Computed values

r²SCAN on HSE06 geometries predicts that Nb on Hf's site next to interstitial F in monoclinic HfO2 (P21/c) (charge -1, spin 1/2, about C1 symmetry, nucleus: Nb with 7 O at 2.02 to 2.35 Å and 1 F at 2.50 Å, part of the defect and with the most spin) (remark: transition-metal guests' couplings missed their lab check; much of the isotropic part may be the PAW potential's error; the PAW potential put a test molecule's isotropic part far off; the orbital term is left out, and may be large; in a test radical the isotropic part was over 25% off the all-electron value) has an isotropic hyperfine parameter a(⁹³Nb) of -308 MHz.
PBEsol on HSE06 geometries predicts that the Nb–Sc complex (NbZr–ScZr) in m-ZrO2 (charge -1, spin 1/2, about C1 symmetry, nucleus: Nb with 7 O at 1.96 to 2.31 Å, part of the defect and with the most spin) (remark: transition-metal guests' couplings missed their lab check; much of the isotropic part may be the PAW potential's error; the PAW potential put a test molecule's isotropic part far off; the orbital term is left out, and may be large) has an isotropic hyperfine parameter a(⁹³Nb) of -119 MHz.
PBEsol on HSE06 geometries gives Nb on Ge's site in diamond-cubic Ge (Fd-3m) (at the measured lattice, charge -1, spin 1, about Td symmetry, nucleus: Nb with 4 Ge at 2.53 Å, part of the defect and with the most spin) (remark: transition-metal guests' couplings missed their lab check; much of the isotropic part may be the PAW potential's error; the PAW potential put a test molecule's isotropic part far off; the orbital term is left out, and may be large) an isotropic hyperfine parameter a(⁹³Nb) of 13.7 MHz.